Simulation summary

* L12 MgAg3 [Pm-3m]: GGA-PBEsol formation energy -0.2 eV per atom
* Sb4SSeTe4 [Cm, No. 8], 2D sheet, 1 layer: PBE+D3(BJ) formation energy -0.1 eV per atom
* MoCrRe2O12 [I4/mmm, No. 139]: GGA-PBE formation energy -1.7 eV per atom
* AgCa2Si [Amm2, No. 38]: GGA-PBE formation energy -0.3 eV per atom